GGA-PBE predicts that ScAg2 (110) [I4/mmm] (7.6 Å thick layer) has a ⟨d_NN⟩ of 2.886 angstrom, a film thickness measured between the outermost atomic centers of 5.001 angstrom and a minimum nearest-neighbour distance of 2.877 angstrom.